{"formula": "Na4Ga3Ge3O12Cl", "sg": "P-43n, No. 218", "xc": "r²SCAN", "frequency of the highest phonon mode [cm⁻¹]": 876, "average phonon wavenumber [cm⁻¹]": 358, "equivalent Debye temperature for the first phonon frequency moment [K]": 687, "largest gap in the vibrational density of states (VDOS) [cm⁻¹]": 169, "zero-point energy correction [meV/atom]": 66.6, "specific isochoric heat capacity cv at T = 298 K [J g⁻¹ K⁻¹]": 0.585}